Simulation summary

bare Ta(110) slab, reaction aniline → NHPh* + H* (by N-H scission), 1.23 nm² periodic slab model by optB88-vdW//r2SCAN+rVV10 (remark: not checked against measurements) → annealed-surface reaction energy, separated reactants to adsorbed products -4.03 eV